Calculated properties

With transition-state theory on r2SCAN+rVV10 (no better than guessing on published processes), we obtain for the initial uptake of tricarbonyl(2,3-dimethylbutadiene)ruthenium with no inhibitor on clean Mo(110) vs. SiOCH modelled as methylated a-SiO2 with 2.8 Si-CH3/nm² and 1.4 OH/nm² (gas-phase precursor at a pressure of 10 Pa) (remark: this method missed its lab check on sticking probabilities; first steps on ideal surfaces, not a film's selectivity; one patch of a glass that a learned potential made; the slab may have a lower form; this approach missed its lab check on selectivity; uptake on Mo(110) may be too high; uptake on SiOCH may be too low) a log10 of the ratio of the uptake rate on Mo(110) to that on SiOCH at 150 °C of 13.3.